[rev-vdW-DF2] H/Si(100)-(2×1) (1 H on each dimer atom), ordered monolayer of the alkene C8H8 (Si-H* + R-CH=CH2 → Si-CH2CH2R*, R = phenyl), 3.38 molecules per square nanometre, with 2 in the computational cell: mean number of adsorbate–substrate bonds = 1 per molecule, average C–Si bond length (molecule–surface) = 1.91 angstrom
[rev-vdW-DF2] Cu(100) (clean surface), ordered monolayer of the carboxylic acid C3H6O2 (R-COOH → RCOO* + ½ H2, R = ethyl), 4.51 molecules per square nanometre, with 2 in the computational cell: mean number of adsorbate–substrate bonds = 2.5 per molecule, average O–Cu bond length (molecule–surface) = 2.04 angstrom
[rev-vdW-DF2] clean (100) facet of TiN, ordered monolayer of the carboxylic acid C7H6O2 (R-COOH → RCOO* + ½ H2, R = phenyl), 3.74 molecules per square nanometre, with 1 in the computational cell: mean number of adsorbate–substrate bonds = 2 per molecule, average O–Ti bond length (molecule–surface) = 2.07 angstrom
[rev-vdW-DF2] Al2O3(0001) (α phase, clean surface), ordered monolayer of the carboxylic acid C7H6O2 (R-COOH → RCOO* + H*, R = phenyl, H* on a surface anion), 3.41 molecules per square nanometre, with 2 in the computational cell: mean number of adsorbate–substrate bonds = 1.5 per molecule, average O–Al bond length (molecule–surface) = 1.84 angstrom